Computed values

- Al4SSe2Te (P3), +1% isotropic strain within the (0001) plane: PBE+D3(BJ) hole effective mass (harmonic mean over directions) 0.442 m₀, energy relative to the unstrained structure 1.624 meV/atom, average in-plane normal stress (+ tensile, − compressive) 1.046 GPa
- HfZrSe4 (R-3m), at 6 GPa: rev-vdW-DF2 calculated band gap Eg 0.00 eV
- ZrTaN2 (P4/mmm): DFT (PBEsol) average DOS within approximately ±0.2 eV of the Fermi level 0.392 states/eV per atom
- C2GeSn (P-6m2): r2SCAN+rVV10 average volume per atom 17.1 A^3/atom
- CGeSi2 (P3m1), -3.6% strain along the [0001] axis, no transverse cell relaxation: GFN1-xTB (tight binding) (remark: without LO-TO splitting) maximum zone-center phonon frequency (no LO-TO splitting) 715 cm⁻¹
- Si7Sn (R3): DFT (PBE) volumetric mass density 3.287 g/cc, average nearest-neighbor distance 2.388 angstrom, unit-cell parameter a 9.735 angstrom, c 5.823 angstrom, average nearest-neighbor distance at the 4-coordinate Sn site 2.628 angstrom
- B2NSb (P-4m2): PET-OMat-S (machine-learned potential) (remark: doubtful: it relaxed to a cell whose proportions differ from the given one's by over 8%) average volume per atom 11.7 A^3/atom
- GeSi3Ti3Zr (Pm), -4.5% isotropic strain within the (001) plane: r2SCAN meta-GGA average DOS within approximately ±0.2 eV of the Fermi level 0.368 states/eV per atom